- AlB₂P₃ (space group Cmc2₁): vdW-DF2 formation energy referenced to the P63mc phases of BP and AlP 145.6 meV atom⁻¹